Zr$_{6}$C$_{2}$N in #162 was studied in r2SCAN, where its lightness in the CIE L*a*b* color space equals 69, its redness (a*) equals 5, its CIELAB yellow-blue coordinate b* equals 4 and its CIELAB chroma C* equals 6. Within r2SCAN+U, ZrFe$_{2}$Ba$_{3}$O$_{9}$ in #164 is found to have a mean atoms-in-molecules (AIM) basin volume for Ba of 20.7 Å³, a mean atoms-in-molecules (AIM) basin volume for Fe of 7.2 Å³, a mean atoms-in-molecules (AIM) basin volume for Zr of 9.8 Å³ and a mean atoms-in-molecules (AIM) basin volume for O of 12.4 Å³. In$_{5}$Pd$_{2}$Y$_{4}$ in #10 was studied in r2SCAN, where its DOS at the Fermi level equals 0.57 per eV per atom. ordered Hf$_{2.5}$Ti$_{0.5}$In$_{2}$ in #123 was studied in r2SCAN, where its bulk modulus B$_{0}$ equals 107 GPa.